PBEsol gives the point defect Mo_Ti (site 2 of 3) in C2TaTi [R-3m] (doped with 8.33% molybdenum) a DOS within ~0.4 eV of EF of 0.295 states/eV per atom.
HSE06 gives the point defect Ga_Al (5-fold site) in Al3Ca2Pt4Si [P-4m2] (1 of 12 replaced) a DOS within ~0.4 eV of EF of 0.373 states/eV per atom.
HSE06 gives the (001) facet of CsGaHg2Te4 [I222] (14.1 Å thick film) an EA of 3.54 eV.
HISS gives the (001) facet of Ir2Ni8Zn [C2/m] (10.9 Å thick film) a total magnetic moment per atom of 0.84 Bohr magnetons per atom.
r2SCAN predicts that a neutral N vacancy (site 1 of 5) in Ta3W5C3N5 [Pm] (32-atom cell) has an avg. 1NN radial relaxation around the defect (+ outward, − inward) of -0.112 Å and a maximum host-atom displacement of 0.192 Å.
rev-vdW-DF2 gives ZrAgZn2 [Fm-3m] (remark: doubtful: it includes the strain energy of another functional's geometry) an E_form of -0.19 eV atom⁻¹.
r2SCAN+rVV10 predicts that the point defect Ni_V (site 2 of 2) in AuC2SV4 [P-6m2] (1 of 16 replaced) has a DOS within ~0.4 eV of EF of 0.645 states/eV per atom.
HSE06 predicts that TaRuB [Pmma] (remark: doubtful: the cell's symmetry or starting geometry may have kept it from a lower structure) has a DOS within ~0.4 eV of EF of 0.384 states/eV per atom.
PBEsol gives a (110) film of Sr2CaMg3 (about 9 Å thick (on the ordered crystal's own axes)) an electron work function of 2.98 eV.
r2SCAN predicts that the neutral point defect V_O (site 2 of 2) in Ga2HfMgO6 [R3] (periodic cell with 40 atoms) has an avg. 1NN radial relaxation around the defect (+ outward, − inward) of -0.076 Å and a maximum host-atom displacement of 0.590 Å.
HSEsol predicts that the (11-20) surface of YZrB4 [P6/mmm] (4.8 Å film) has a computed E_gap of 0.00 eV.
BLYP gives CaHfMg14 [P-6m2] a DOS within ~0.4 eV of EF of 0.565 states/eV per atom.
SevenNet-l3i5 (machine-learned potential) gives CrTiCN [P4mm] a stiffness matrix element C44 of 95.59 GPa, a polycrystalline Poisson's ratio ν (Hill average) of 0.272, a longitudinal sound velocity vl (polycrystalline) of 8.075 km/s, a transverse acoustic velocity vT in polycrystalline form of 4.517 km/s and a θD from elastic constants of 708.7 K.
HSE06 gives the (11-20) facet of ordered In0.25Ga0.75P0.75As0.25 [R3m] (7.9 Å thick film) an EA of 3.79 eV.
PBEsol gives tetragonal AgO3Ta an E_form of -2.04 eV atom⁻¹.
PBEsol gives the point defect Sb_Cu in Ba2CuO4Zn [P4/mmm] (1 of 4 replaced) a substitutional energy of 0.61 eV.